First-principles data

pristine Ru(0001), reaction RuCp2 → C10H9Ru* + H* (by C-H scission; RuCp2 = bis(cyclopentadienyl)ruthenium) at a full inhibitor layer of (dimethylamino)trimethylsilane (bound by SiMe3(NMe2) → SiC5H14N* + ½ H2; 1.9 per nm²), lateral cell area: 1.57 nm² | r2SCAN+rVV10 (remark: an unconfirmed saddle; the inhibitors move aside, over an unknown barrier) | Bader net atomic charge of the reacting C at the saddle point -0.30 e | Bader net atomic charge of the reacting H at the saddle point 0.01 e